Simulation summary

[DFT (PBEsol)] Rb2PoBr6 [I4/m], neutral polonium vacancy, periodic cell with 36 atoms (remark: doubtful: the moment doesn't fit the electron count, so bands are partly filled on this k-mesh): theoretical widest gap near the Fermi level = 1.679 eV, theoretical gap between filled and empty levels = 0.000 eV